| Crystal | Space group | Case | Functional | Remark | Substitutional energy [eV] |
|---|---|---|---|---|---|
| A15 Ta3Sn | - | Ge_Sn center, 1 in 8 | DFT-LDA | doubtful: it includes the strain energy of another functional's geometry | -0.42 |
| Rh3Sn | Pm-3m | Sb substituting for Sn, 1 in 8 | DFT (PBEsol) | - | -0.01 |